Simulation summary

crystal; system; theory; calculated initial band gap Eg of the thin slab with its surface states [eV]; calculated thin-slab Eg at the TS including surface states [eV]; calculated post-reaction bandgap of the thin slab with surface states included and any volatile product desorbed [eV]
(101) surface of α-cristobalite SiO2 with 4.9 Q³ silanols per nm²; "reaction O-WF3(OH)2* + H2O → O-WF2(OH)3* + HF (co-reactant's ligand exchange; following O-H* + WF6 → O-WF5* + HF and then O-WF5* + H2O → O-WF4(OH)* + HF and then O-WF4(OH)* + H2O → O-WF3(OH)2* + HF; the grafted W is bonded to one O of the surface), simulation cell of area 1.63 nm²"; r2SCAN+rVV10; 4.34; 3.78; 4.02